A surface Ga atom (bonded to 3 O, and to N of the adsorbate; 1.1 Å below the adsorbate-free surface's top heavy atom) beside intact adsorbed SiH(NMe2)3 on clean amorphous InGaZnO4 (adsorbate coverage of 0.86 per nm²) was studied in HSE06 ΔSCF on r²SCAN+rVV10 geometries (remark: its lab check passed, but had no case like this; one small patch, and a learned potential made the glass; at best metastable, as a reacted form is lower; a bond of the surface opens), where its Ga 2p3/2 CLS relative to the substrate component equals 0.56 eV.